Simulation summary

formula	space group	system	experiment	method	calculated minimum direct band gap [eV]
CsCl-type potassium iodide	-	-	KI (B1 (NaCl-type), Fm-3m): band gap 6.2 eV	rSCAN	4.421
SnHfO4	Cmmm	-	-	hybrid DFT (HSE06)	3.778
ordered Ga0.5Al0.5Sb	Pm, no. 6	under uniaxial strain of -0.8% in the [010] direction	-	DFT-PBEsol	0.411
SnPb3S4	Pm-3m, no. 221	same cell size and shape as SnPb3Se4	-	hybrid DFT (HSE06)	0.302